Zr4C3 (No. 12) was studied in r²SCAN, where its magnetic moment equals 0.00 μB/atom.
Within r2SCAN+rVV10, L12 LaSn3 is found to have a magnetic moment of 0.00 μB/atom.
Tl3AsO4 (No. 173) was studied in r²SCAN, where its magnetic moment equals 0.00 μB/atom.
Na2CuFeO4 (No. 10) was studied in HSE06 (remark: the magnetic order is undecided), where its magnetic moment equals 0.00 μB/atom.